Simulation summary

Crystal & Space group & Case & Theory & Remark & CBM depth below vacuum [eV] \\
\hline
ordered GaP0.2Sb0.8 & Imm2 & (010) surface, slab thickness = 10.6 Å & PBEsol & - & 4.1 \\
tungsten telluride & P-6m2 & 2D sheet, 3 monolayers & rVV10 & doubtful & 3.9 \\
K2PdS2 & Cmc21 & (010) surface, slab thickness = 5.7 Å & AM05 & - & 1.4 \\
SrHOI & Pnma & (010) surface, 4.2 Å film & HSE12+SOC & - & 1.5 \\